When La4BiAs2Te in P2/m is calculated with DFT-PBEsol, the bulk elastic modulus is 64 GPa.

We ran SevenNet-l3i5+D3(BJ) (machine-learned potential) on Bi2TaAsO8 in P2/c, no. 13 and found that its bulk elastic modulus is 119 GPa.

When V7W5 in Cmmm, no. 65 is calculated with PET-OMat-S (machine-learned potential), the bulk elastic modulus is 219 GPa.

When Ti2Ta2W2C3 in C2/m is calculated with MACE-MPA-0 (machine-learned potential), the bulk elastic modulus is 257 GPa.

We ran SevenNet-l3i5 (machine-learned potential) on Co3PtNi2 in P3m1, no. 156 and found that its bulk elastic modulus is 140 GPa.

When YGaO3 in R3c is calculated with MACE-MPA-0 (machine-learned potential), the bulk elastic modulus is 122 GPa.

When Rb2Pb2PAs in P3m1 is calculated with DFT-PBEsol, the bulk elastic modulus is 24 GPa.

When Li2Ga2SiS6 in Cc is calculated with DFT-HSE06, the bulk elastic modulus is 33 GPa.